Computed values

According to HSE06@PBE, a (10$\bar{1}$0)-oriented MgS surface (space group P6$_{3}$mc) (10.5 Å film) has an electron affinity of 3.7 eV. At the PBE level, Sc$_{3}$InSi$_{4}$O$_{14}$ (space group C2) shows a mean electron mass of 0.68 m_e.